compound; symmetry; theory; result
In₂SeSn; I4̄2d; HSE; theoretical band gap 0.13 eV
I₂SeTh₂; R3̄m; r2SCAN+D4; "theoretical density 7.74 g/cm3; energy relative to competing phases 8 meV per atom; D(EF) 0.44 per eV per atom"
Br₂HLa; P6₃/mmc; HSE; theoretical band gap 4.90 eV
N₂OTiZn₂; Cmc2₁; r²SCAN; volume 11.9 Å3/atom
Ag2MgSiSe3S; Cm; HSE; theoretical Eg (direct) 1.99 eV
BHo₂Pt₈; Pm; r²SCAN; ΔHf -0.85 eV per atom
GaRa₃; P6₃/m; r²SCAN; total magnetic moment per atom 0.00 μB/atom
AuBaPtSn₂; P4/nmm; r²SCAN; total magnetic moment per atom 0.00 μB/atom